An O atom (neighbours Ga at 1.91 Å (which has 5 O), Zn at 1.92 Å (4 O), In at 2.13 Å (5 O)) in low-density amorphous structure of InGaZnO₄ at 5.53 grams per cubic centimetre (melt-quench model no. 2, without defects, 1 eV smearing, energy calibration from the experimental ZnO peak position) was studied in r²SCAN with a full core hole (remark: not checked against measurements; a learned potential made the glass), where its O K-edge absorption intensity at the top of peak 1 of 4 (as a cross section) equals 0.92 Mb, its maximum cross-section σ_max of O K-edge absorption peak 2 of 4 equals 0.72 Mb, its O K-edge XAS peak height (absolute cross section, 3rd of 4 peaks) equals 0.64 Mb and its O K-edge absorption cross section at the 4th of 4 peaks equals 0.60 Mb.